DFT results

Formula, Symmetry, Case, Functional, Remark, Result
NbZn2Ag, "P4/mmm, #123", on the lattice of NbAu2Ag, PBEsol, -, average DOS within approximately ±0.2 eV of the Fermi level 0.439 states/eV per atom; average electron speed at the Fermi level 5.612 10⁵ m/s; direction-averaged ω_p 5.361 eV; Drude ħω_p (ab-plane component) 5.803 eV; free-carrier plasma energy in the c direction 4.345 eV; orientationally averaged ρλ figure of merit 11.95 10⁻¹⁶ Ω m²
PtAg2In, "I-4m2, #119", -, r2SCAN, -, average DOS within approximately ±0.2 eV of the Fermi level 0.318 states/eV per atom; average electron speed at the Fermi level 11.21 10⁵ m/s; direction-averaged ω_p 7.929 eV; Drude ħω_p (ab-plane component) 7.643 eV; free-carrier plasma energy in the c direction 8.473 eV; orientationally averaged ρλ figure of merit 9.162 10⁻¹⁶ Ω m²
WCu2Ag, "P4/mmm, #123", -, r²SCAN+SOC, -, average DOS within approximately ±0.2 eV of the Fermi level 0.507 states/eV per atom; average electron speed at the Fermi level 4.833 10⁵ m/s
Ag5Cu, "P4/mmm, #123", -, MS-PBEl, -, average DOS within approximately ±0.2 eV of the Fermi level 0.272 states/eV per atom
Ti3NbAl2C2, "P3m1, #156", -, OFR2, -, average DOS within approximately ±0.2 eV of the Fermi level 0.362 states/eV per atom
AgPt2Zn, "I-4m2, #119", on the lattice of RhPt2Zn, HSE06, -, average DOS within approximately ±0.2 eV of the Fermi level 0.354 states/eV per atom; average electron speed at the Fermi level 7.296 10⁵ m/s
Pd4AgAl5, "P4/mmm, #123", -, HSE06, -, average DOS within approximately ±0.2 eV of the Fermi level 0.257 states/eV per atom
Ga2Al2N3Sb, "Cmm2, #35", -, r²SCAN+D4, -, average DOS within approximately ±0.2 eV of the Fermi level 0.284 states/eV per atom
ZrWGe2Si2, "P4mm, #99", -, MS-PBEl, -, average DOS within approximately ±0.2 eV of the Fermi level 0.289 states/eV per atom
Ba2AuIn3, "Cm, #8", at 8 GPa, r2SCAN, -, average DOS within approximately ±0.2 eV of the Fermi level 0.641 states/eV per atom
RuNi2Cu, "P-6m2, #187", +1% biaxial strain in the (11-20) plane, r²SCAN+rVV10, -, average DOS within approximately ±0.2 eV of the Fermi level 0.989 states/eV per atom; average electron speed at the Fermi level 3.455 10⁵ m/s; strain energy 2.991 meV/atom; mean in-plane normal stress in the tension-positive convention 4.010 GPa
Ti2SbP, "P6_3/mmc, #194", -, PBEsol, -, average DOS within approximately ±0.2 eV of the Fermi level 0.345 states/eV per atom
InCdVBr6, "P312, #149", -, LDA, -, average DOS within approximately ±0.2 eV of the Fermi level 0.596 states/eV per atom; DOS spin polarization near E_F 98.75 %; maximum atom-resolved spin moment 2.255 μ_B
WMoRuPt, "Pmmm, #47", -, PBEsol, -, average DOS within approximately ±0.2 eV of the Fermi level 0.569 states/eV per atom; average electron speed at the Fermi level 5.790 10⁵ m/s; modulus of rigidity (Hill average) 177.6 GPa; E_VRH 450.4 GPa; Hill-averaged Poisson ratio 0.268; longitudinal sound velocity v_l (polycrystalline) 5.863 km s⁻¹
Ge4Si3C, "Pm, #6", -2.4% biaxial strain in the (100) plane, PBEsol, -, average DOS within approximately ±0.2 eV of the Fermi level 0.177 states/eV per atom; strain energy 12.58 meV/atom; mean in-plane normal stress in the tension-positive convention -4.513 GPa
CV2, "P-3m1, #164", +1.8% shear strain between [0001] and [1-100], PBEsol, -, average DOS within approximately ±0.2 eV of the Fermi level 0.529 states/eV per atom; average electron speed at the Fermi level 2.209 10⁵ m/s; strain energy 0.455 meV/atom; σ_shear 0.411 GPa
MgPt2Si, "I4/mmm, #139", -, LDA (VWN), -, average DOS within approximately ±0.2 eV of the Fermi level 0.705 states/eV per atom; average electron speed at the Fermi level 4.145 10⁵ m/s
TiMoGe2Si2, "Amm2, #38", +2% uniaxial strain along [001], r2SCAN, -, average DOS within approximately ±0.2 eV of the Fermi level 0.401 states/eV per atom; strain energy 5.373 meV/atom; longitudinal stress in uniaxial tension (+) or compression (−) 5.909 GPa
AlP3, R-3m, -, optPBE-vdW, -, average DOS within approximately ±0.2 eV of the Fermi level 0.090 states/eV per atom; modulus of rigidity (Hill average) 37.64 GPa; E_VRH 94.91 GPa; C11 163.2 GPa; C12 46.68 GPa; C13 27.93 GPa
Pt3Ag5, "R-3m, #166", -, r2SCAN, doubtful, average DOS within approximately ±0.2 eV of the Fermi level 0.338 states/eV per atom
Mg2Y, "Fd-3m, #227", -, mBEEF, -, average DOS within approximately ±0.2 eV of the Fermi level 0.969 states/eV per atom
WFe2, "Fd-3m, #227", -, r2SCAN, -, average DOS within approximately ±0.2 eV of the Fermi level 0.953 states/eV per atom; DOS spin polarization near E_F 7.32 %; maximum atom-resolved spin moment 2.546 μ_B
SrLaAu2Sb2, "P-3m1, #164", -, HSE06, -, average DOS within approximately ±0.2 eV of the Fermi level 0.304 states/eV per atom
SrIn5, "P6/mmm, #191", +1.12% shear strain between [11-20] and [0001], OFR2, -, average DOS within approximately ±0.2 eV of the Fermi level 0.489 states/eV per atom; strain energy 0.176 meV/atom; σ_shear 0.214 GPa